DFT results

CaGe2 (P-3m1) was studied in vdW-DF3-opt1, where its average DOS within approximately ±0.4 eV of the Fermi level equals 0.222 states/eV per atom. Within SOGGA11, CoAuSn6 (R-3) is found to have an average DOS within approximately ±0.4 eV of the Fermi level of 0.537 states/eV per atom. Ga substituting for Zn (12-fold site) in Zr3Zn3N (Fd-3m) (1 in 12) was studied in HSE12, where its average DOS within approximately ±0.4 eV of the Fermi level equals 0.449 states/eV per atom. A Br dopant on a P site in La4GePTe2 (#10) (1 in 4) was studied in DFT-PBEsol, where its average DOS within approximately ±0.4 eV of the Fermi level equals 0.393 states/eV per atom. Within DFT-r2SCAN, Ta substituting for V in VMoN2 (P-6m2) (1 in 9) is found to have an average DOS within approximately ±0.4 eV of the Fermi level of 0.451 states/eV per atom. Within HSE12s, YAu2Al3 (#191) is found to have an average DOS within approximately ±0.4 eV of the Fermi level of 0.239 states/eV per atom. Within DFT (LDA), Ba4Sr8MgIn3 (#107) is found to have an average DOS within approximately ±0.4 eV of the Fermi level of 1.005 states/eV per atom. Within DFT-HSE06, Ir15SbSi20 (Cm) is found to have an average DOS within approximately ±0.4 eV of the Fermi level of 0.145 states/eV per atom. Nb substituting for Ti in HfTi2B4 (Immm) (1 in 10) was studied in DFT-HSE06, where its average DOS within approximately ±0.4 eV of the Fermi level equals 0.214 states/eV per atom. Within r2SCAN+D3(BJ), a neutral Ta vacancy (site 3 of 3) in Ta3MoS7Se (#160) (36-atom cell) is found to have an average DOS within approximately ±0.4 eV of the Fermi level of 0.496 states/eV per atom. A neutral Au-on-Cu antisite defect (13-fold site) in Au4Cu3 (#139) (35-atom cell) was studied in r2SCAN+SOC, where its average DOS within approximately ±0.4 eV of the Fermi level equals 0.289 states/eV per atom. Fe2AlGe (#225) was studied in DFT-r2SCAN, where its average DOS within approximately ±0.4 eV of the Fermi level equals 0.770 states/eV per atom, its spin polarisation near the Fermi level equals -26.14 % and its largest atomic spin magnetic moment equals 0.157 Bohr magnetons. A neutral Pd vacancy (site 2 of 4) in HfPd9Bi2 (#123) (24-atom cell) was studied in optPBE-vdW, where its average DOS within approximately ±0.4 eV of the Fermi level equals 0.476 states/eV per atom. A neutral Ni vacancy (5-fold site) in Ni5Si3 (#193) (32-atom cell) was studied in DFT-r2SCAN (remark: doubtful: the average over energy may be far from the value at the Fermi level itself, and can even change the other way), where its average DOS within approximately ±0.4 eV of the Fermi level equals 0.360 states/eV per atom. Within DFT-PBEsol, TiNb2N3 (#187) is found to have an average DOS within approximately ±0.4 eV of the Fermi level of 0.356 states/eV per atom. Within DFT-HSE06, a neutral S-on-Se antisite in Y8CSe3S4 (R-3m) (32-atom cell) is found to have an average DOS within approximately ±0.4 eV of the Fermi level of 0.300 states/eV per atom. A Sn dopant on an In site in MnRh2In (#123) (under -1% of biaxial strain in the (001) plane, 1 in 8) was studied in DFT-r2SCAN, where its average DOS within approximately ±0.4 eV of the Fermi level equals 0.412 states/eV per atom, its spin polarisation near the Fermi level equals 50.56 %, its total spin magnetic moment of the cell equals 37.33 Bohr magnetons and its largest atomic spin magnetic moment equals 4.019 Bohr magnetons. Within DFT-r2SCAN, a neutral Zn vacancy in Ti2ZnGa (#123) (32-atom cell) is found to have an average DOS within approximately ±0.4 eV of the Fermi level of 0.837 states/eV per atom. Within OFR2, Se substituting for S (site 2 of 2) in Y6SbP2S3 (P-1) (1 in 9) is found to have an average DOS within approximately ±0.4 eV of the Fermi level of 0.325 states/eV per atom. Within HSE12s, a neutral interstitial C atom in Ta7Mo (#2) (32-atom cell) is found to have an average DOS within approximately ±0.4 eV of the Fermi level of 0.876 states/eV per atom. ordered CaZn2Ge0.5Si1.5 (#21) was studied in DFT (LDA), where its average DOS within approximately ±0.4 eV of the Fermi level equals 0.187 states/eV per atom. A Ru dopant on a Rh site in PdRh2Se4 (#227) (25% Ru) was studied in DFT (LDA), where its average DOS within approximately ±0.4 eV of the Fermi level equals 0.619 states/eV per atom. Hf2RhAl3 (#166) was studied in DFT-HSE06, where its average DOS within approximately ±0.4 eV of the Fermi level equals 0.524 states/eV per atom, its Hill-averaged shear modulus GH equals 98.03 GPa, its Hill-averaged Young's modulus equals 241.7 GPa, its second-order elastic constant C11 equals 267.2 GPa, its second-order elastic constant C12 equals 79.51 GPa and its second-order elastic constant C13 equals 90.92 GPa. Within r2SCAN+SOC, a neutral Y vacancy in YRh4Ga2Al (#166) (32-atom cell) is found to have an average DOS within approximately ±0.4 eV of the Fermi level of 0.244 states/eV per atom.